Simulation summary

With r2SCAN+rVV10, we obtain for the reaction Si-O + H2 → Si-H + H-O of one molecule with one Si-O bond in ZrSiO$_{4}$ glass (at one 1.61 Å bond picked for a low transition state, with the attacked Si bonded to 4 O, and the leaving O to 1 Si and 1 Zr at an angle of 126° to the bond, with the molecule beside it, before it reacts) (remark: a learned potential made the glass) a r(Si_attacked–O_leaving) of 1.61 Å, a Si(attacked)–H(attacking, from the molecule) distance of 3.81 Å, a distance between the molecule's attacking and transferred hydrogen atoms of 0.75 Å and an O(leaving)–H(transferred) distance of 2.25 Å.
With r2SCAN+rVV10, we obtain for the reaction Si-O + NH3 → Si-NH2 + H-O of one molecule with one Si-O bond in amorphous HfSiO4 (at one 1.62 Å bond picked as typical, with the attacked Si bonded to 4 O, and the leaving O to 2 Si at an angle of 138° to the bond, with the molecule beside it, before it reacts) (remark: a learned potential made the glass; other bonds change too) a r(Si_attacked–O_leaving) of 1.62 Å, an interatomic distance from the attacked Si center to the N of the reacting molecule of 3.34 Å, a separation of the migrating hydrogen from the molecule-derived nitrogen of 1.02 Å and an O(leaving)–H(transferred) distance of 3.52 Å.
Calculations on the reaction Si-O + HBr → Si-Br + H-O of one molecule with one Si-O bond in amorphous SiO_x network with stoichiometry x = 1.75 (represented by Si$_{40}$O$_{70}$) (at one 1.63 Å bond picked as typical, with the attacked Si bonded to 4 O, and the leaving O to 2 Si at an angle of 137° to the bond, at the transition state) with r2SCAN+rVV10 (remark: the glass is a bond-switching model) yield a r(Si_attacked–O_leaving) of 1.86 Å, an interatomic distance from the attacked Si center to the Br of the reacting molecule of 2.70 Å, a separation of the migrating hydrogen from the molecule-derived bromine of 2.10 Å and an O(leaving)–H(transferred) distance of 1.02 Å.
With r2SCAN+rVV10, we obtain for the reaction Si-O + HCl → Si-Cl + H-O of one molecule with one Si-O bond in Al$_{2}$SiO$_{5}$ glass (at one 1.57 Å bond picked for a low transition state, with the attacked Si bonded to 4 O, and the leaving O to 1 Si and 1 Al at an angle of 134° to the bond, in the product) (remark: a learned potential made the glass; other bonds change too; the attacked bond doesn't fully break) a r(Si_attacked–O_leaving) of 1.74 Å, an interatomic distance from the attacked Si center to the Cl of the reacting molecule of 2.22 Å, a separation of the migrating hydrogen from the molecule-derived chlorine of 3.58 Å and an O(leaving)–H(transferred) distance of 1.00 Å.